Calculated properties

| Crystal | Space group | Functional | Shear modulus (Hill average) [GPa] | Young's modulus (Hill average) [GPa] | Elastic constant C11 [GPa] | Elastic constant C12 [GPa] | Elastic constant C13 [GPa] | Elastic constant C33 [GPa] |
|---|---|---|---|---|---|---|---|---|
| ordered Sn0.5Ge0.25Si0.25 | P-4m2, No. 115 | PET-MAD-S 1.6 (machine-learned potential) | 24.28 | 63.35 | 90.75 | 28.48 | 43.29 | 75.24 |
| AgAlTe2 | P-3m1 | PET-OMat-S (machine-learned potential) | 6.51 | 18.76 | 77.13 | 44.06 | 41.64 | 74.66 |
| Nd2CuS4 | I4/mmm | SevenNet-0 (machine-learned potential) | 23.78 | 65.83 | 172.3 | 53.04 | 60.90 | 159.0 |
| TiSi3C4 | R3m, No. 160 | PET-OMAD-S+D3(BJ) (machine-learned potential) | 89.60 | 234.2 | 396.8 | 114.7 | 88.05 | 443.4 |